{"compound": "Ag1 Ga1 Te4 Zn2", "space_group": "I4̄2m", "method": "DFT-PBEsol", "electron effective mass [m_e]": 0.06}
{"compound": "Ba1 Li4 P2", "space_group": "R3̄m", "method": "hybrid DFT (HSE06)", "electron effective mass [m_e]": 0.43}
{"compound": "Al4 S1 Se2 Te1", "space_group": "P3m1", "method": "r2SCAN+D3(BJ)", "electron effective mass [m_e]": 0.48}
{"compound": "Hf3 O10 Pb4", "space_group": "I4/mmm", "method": "DFT (r2SCAN)", "electron effective mass [m_e]": 0.41}